First-principles data

HISS run on Ti₃Zr₂HfN₆ [No. 10] finished: density of states within about 0.4 eV of the Fermi level = 0.343 states/eV per atom
HSE06 run on In₂FeSe₄ [No. 82], Bi_Fe, substitution level 1/5 (remark: doubtful: the moment doesn't fit the electron count, so bands are partly filled on this k-mesh) finished: calculated widest gap near the Fermi level = 1.857 eV, calculated gap between filled and empty levels = 0.000 eV, net spin moment of the cell = 15.25 μB, largest spin moment on one atom = 3.523 μB
HSE06 run on Nb₃Ti₅N₈ [No. 2], Mo_Nb (site 1 of 2), substitution level 1/6 finished: density of states within about 0.4 eV of the Fermi level = 0.300 states/eV per atom
LDA run on NiPt₃O₈ [No. 166], 2D slab, thickness 1 layer finished: electron affinity = 6.64 eV
vdW-DF run on AlTaY [No. 129], (100) surface plane, 4.1 Å thick finished: density of states within about 0.2 eV of the Fermi level = 0.927 states/eV per atom
r2SCAN run on W₂SrO₆ [No. 12] finished: formation energy = -2.56 eV per atom
HSE06 run on CuW₄Ta₅ [No. 123] finished: calculated band gap = 0.00 eV
r2SCAN run on InCuAuPt [No. 119], Fe_Pt, substitution level 1/8 finished: substitution energy = 1.47 eV
r2SCAN run on Y2Al [Pnma], (010) surface, 5.1 Å film finished: density of states within about 0.2 eV of the Fermi level = 1.730 states/eV per atom
HISS run on ZrMo2N3 [P63/mcm] finished: density of states within about 0.4 eV of the Fermi level = 0.374 states/eV per atom
PBEsol run on Cu₂HPS₄ [No. 1] finished: volume = 16.2 Å³ per atom
PBEsol run on V₃Ti [No. 63], (001) surface plane, 6.3 Å thick finished: work function = 4.73 eV
HSE06 run on In₃Cu₂Y₃ [No. 189], (101̄0) surface plane, 19.4 Å thick (remark: doubtful: it includes the strain energy of another functional's geometry) finished: surface energy = 1.35 J/m²
PBEsol run on Zn₆Au₂Pd [No. 12], (001) surface plane, 7.8 Å thick finished: density of states within about 0.2 eV of the Fermi level = 0.301 states/eV per atom
r2SCAN run on In₄Pd₈Ti₆ZrHfSb₄ [No. 5] (remark: doubtful) finished: mean electron effective mass = 1.13 electron masses
PBEsol run on Y5Si3 [P63/mcm], Pb substituting for Si, 1 in 12 finished: substitution energy = 0.53 eV
BEEF-vdW run on RuTa₂ [No. 123], (110) surface plane, 6.7 Å thick (remark: doubtful) finished: density of states within about 0.2 eV of the Fermi level = 1.083 states/eV per atom
optB86b-vdW run on YbOBr [No. 129], 2D slab, thickness of 3 layers (remark: 4f levels left out) finished: ionization potential = 7.27 eV
HSE12s run on Al₃Au₄ [No. 139], Hᵢ×, 35 atoms per supercell finished: density of states within about 0.4 eV of the Fermi level = 0.167 states/eV per atom
r2SCAN run on MgCd3STe3 [P3m1], Cl substituting for S, 1 in 4 finished: lattice constant a = 4.550 Å, lattice constant c = 14.66 Å, mean distance from the doped site to its 4 nearest neighbours = 3.014 Å, change in volume per atom = 3.002 %
optB86b-vdW run on Ga₄In₂PAs₅ [No. 156], Pb_In (next to 1 As and 3 P), Pb doping level: 25% (remark: doubtful) finished: net spin moment of the cell = 0.157 μB, largest spin moment on one atom = 0.030 μB
r2SCAN+D4 run on K₃OBr [No. 127] finished: volume = 27.7 Å³ per atom
HSE06 run on MgHfAs2 [R3m] finished: density of states within about 0.2 eV of the Fermi level = 0.162 states/eV per atom, mean Fermi velocity = 6.127 10⁵ m/s
PBEsol run on rhombohedral NiLaO₃, Ca_La, substitution level 1/8 (remark: doubtful) finished: substitution energy = 2.69 eV
r2SCAN run on Ga₃In₄P₇ [No. 8], V_Ga× (site 2 of 3), relative to the pure elements, supercell of 42 atoms finished: formation energy = 4.77 eV
HSE06 run on CaPtGa [P-6m2], (11-20) surface, 10.7 Å film finished: density of states within about 0.2 eV of the Fermi level = 0.461 states/eV per atom
r2SCAN run on Sn₄Au₂Pd [No. 12], (110) surface plane, 7.8 Å thick finished: mean distance to the nearest neighbour = 2.687 Å, distance between the film's outermost nuclei = 5.902 Å, shortest distance between two atoms = 2.658 Å
HSE06 run on ScSbO₄ [No. 14], (001) surface plane, 13.2 Å thick finished: ionization potential = 7.91 eV
PBEsol run on Fe₃Si [No. 225] finished: density of states within about 0.4 eV of the Fermi level = 0.924 states/eV per atom, spin polarisation near the Fermi level = 19.46 %, largest spin moment on one atom = 2.484 μB [expt.: ordered moment = 2.15 μB (Cu2MnAl type, for Fe, Fe II site)]
HSE06 run on Bi₅Sn₂Sr₄ [No. 10], (100) surface plane, 16.0 Å thick finished: calculated band gap = 0.00 eV
PBEsol run on Sn₆AuNi₃ [No. 166], (112̄0) surface plane, 4.3 Å thick finished: surface energy = 0.90 J/m²
GAM run on AlAg₆Mg [No. 123] finished: density of states within about 0.4 eV of the Fermi level = 0.280 states/eV per atom